Relaxed structures from a DFT study of the reaction La-O-H* + Sn(NMe2)4 → La-O-Sn(NMe2)3* + HNMe2 (next cycle's ligand exchange; following O-H* + LaCp3 → O-La(C5H5)2* + CpH and then O-La(C5H5)2* + H2O → O-La(C5H5)(OH)* + CpH and then O-La(C5H5)(OH)* + H2O → O-La(OH)2* + CpH; the grafted La is bonded to two O and two OH of the surface) on α-cristobalite SiO2(101) with 4.9 single silanols per nm²

They can include metastable forms, forms that only their symmetry keeps from distorting, and reference structures, such as a clean host or a free molecule. Many lattices were held, and may come from another functional. Learned potentials proposed many of the starting structures, and made any amorphous part.

A slab (6 C, 34 H, 1 La, 3 N, 66 O, 32 Si and 1 Sn atoms), relaxed in r2SCAN+rVV10 with the first 40 atoms held:
143
Lattice="12.8567 0 0 -2.0524 12.6918 0 0 0 27.5" pbc="T T F"
H 7.08 2.814 6
H 3.353 5.987 6
H -0.375 9.16 6
H 8.755 12.333 6
H 1.73 0.184 6.474
H 10.859 3.357 6.474
H 7.132 6.53 6.474
H 3.405 9.703 6.474
O 5.86 1.102 7.332
O 2.133 4.275 7.332
O 11.262 7.448 7.332
O 7.535 10.621 7.332
Si 6.589 2.542 7.355
Si 2.862 5.715 7.355
Si -0.866 8.888 7.355
Si 8.264 12.061 7.355
Si 2.254 0.294 7.843
O 9.266 0.518 7.774
Si 11.383 3.467 7.843
O 5.539 3.691 7.774
Si 7.656 6.64 7.843
O 1.812 6.864 7.774
Si 3.929 9.813 7.843
O 10.942 10.037 7.774
O 0 2.816 7.898
O 9.129 5.989 7.898
O 5.402 9.162 7.898
O 1.675 12.335 7.898
Si 5.232 0.017 8.345
O 2.383 1.84 8.29
Si 1.505 3.19 8.345
O 11.512 5.013 8.29
Si 10.634 6.363 8.345
O 7.785 8.186 8.29
Si 6.907 9.536 8.345
O 4.058 11.358 8.29
O 7.806 2.577 8.414
O 4.078 5.75 8.414
O 0.351 8.923 8.414
O 9.48 12.096 8.414
Si 9.112 1.724 8.848
Si 10.777 11.237 8.849
O 10.408 2.683 8.864
Si 5.378 4.892 8.85
O 6.679 5.85 8.864
Si 1.649 8.063 8.853
O 2.953 9.019 8.867
O -0.775 12.19 8.868
O 5.273 0.628 9.844
O 1.528 3.821 9.829
O 10.677 7.017 9.817
O 6.872 10.175 9.836
O 5.193 4.29 10.335
O 1.447 7.462 10.339
O 10.527 10.654 10.333
O 8.972 1.154 10.353
O 9.155 5.375 11.185
Si 9.972 6.773 11.238
Si 4.538 0.416 11.264
O 0.076 2.153 11.253
Si 0.867 3.571 11.275
O 5.416 8.563 11.315
Si 6.229 9.961 11.302
O 1.699 11.698 11.255
O 3.571 1.669 11.566
O -0.166 4.778 11.595
O 8.958 7.985 11.554
O 5.246 11.188 11.696
Si 9.422 1.424 11.885
Si 5.65 4.531 11.869
Si 1.914 7.694 11.874
Si 11.053 10.836 11.852
O -0.344 10.186 12.01
O 7.127 3.923 12.137
O 3.372 7.052 12.134
O 10.867 0.794 12.233
O 9.548 2.997 12.23
O 5.783 6.108 12.188
O 2.036 9.255 12.228
O -1.684 12.399 12.244
Si 8.665 4.343 12.339
Si 12.443 1.108 12.399
O 2.002 3.591 12.421
O 11.111 6.755 12.39
Si 4.912 7.454 12.392
O 7.421 9.959 12.399
Si 1.179 10.629 12.389
O 5.659 0.41 12.47
Si -0.407 5.907 12.729
Si 8.734 9.078 12.728
O 8.296 0.723 12.804
Si 3.343 2.736 12.796
O 4.6 3.776 12.828
O 0.847 6.923 12.83
O 10.008 10.07 12.834
Si 5.033 12.346 12.802
O 8.897 5.059 13.795
O 1.347 11.234 13.845
O -0.087 1.754 13.867
O 5.091 8.013 13.905
H 0.864 1.805 14.069
H 9.816 5.042 14.105
H 8.605 7.352 14.142
O 8.431 8.304 14.133
O 3.156 1.964 14.173
O -0.745 5.188 14.159
H 5.99 8.234 14.182
H -0.374 4.306 14.29
O 4.844 11.762 14.299
H -0.591 9.165 14.407
La 4.378 0.205 15.031
H 4.924 12.479 15.03
H 2.536 9.329 15.149
H 10.792 8.676 15.271
C -1.189 9.334 15.312
H -1.556 10.364 15.284
H 4.181 9.786 15.564
H 0.787 7.534 15.689
O 6.371 0.895 15.945
C 3.204 9.544 15.986
H 6.992 1.593 16.162
H -0.692 6.991 16.489
C 0.121 7.726 16.543
N -0.455 9.067 16.544
H 1.552 0.045 16.629
H 3.312 8.644 16.609
N 2.706 10.706 16.749
O 0.406 12.413 16.652
Sn 0.713 10.52 17.302
H 0.679 7.538 17.468
H 4.607 11.236 17.457
C 3.615 11.012 17.862
H 3.277 11.897 18.406
H 3.713 10.177 18.573
N 0.218 10.705 19.242
H -0.78 8.862 19.288
H 1.167 12.562 19.491
C -0.311 9.571 19.975
C 0.836 11.707 20.086
H 0.46 9.04 20.556
H -1.081 9.909 20.682
H 1.701 11.324 20.652
H 0.105 12.082 20.817
